DFT results

Hf_Ti substitutional defect in amorphous Ru50Ti50, site average; RPBE on r²SCAN geometries (remark: the same calculation in r2SCAN missed its lab check; a learned potential made the glass; some hops don't start from their lowest state; only 1 site gave a value; sites were chosen for an easy hop of the host's atom); activation energy of the vacancy hop relative to Ti's own (barrier difference less binding): -0.43 eV
Ga_Ti substitutional defect in amorphous Ti42Si8N50, site average; PBEsol on r²SCAN geometries (remark: not checked against measurements; a learned potential made the glass; other atoms move most in some hops; only 2 sites gave a value; sites were chosen for an easy hop of the host's atom); activation energy of the vacancy hop relative to Ti's own (barrier difference less binding): -0.39 eV